According to rev-vdW-DF2, Co/Si-terminated CoSi2(110) with one Co atom 3.8 Å below the surface replaced by Ge has a Δz of Ge from the topmost clean-surface atoms (positive outward) of -3.65 Å, an off-center displacement of Ge of 0.14 Å, a closest germanium–silicon contact distance of 2.52 Å, a QTAIM charge of Ge of -0.66 e and a maximum host-atom displacement of 0.38 Å.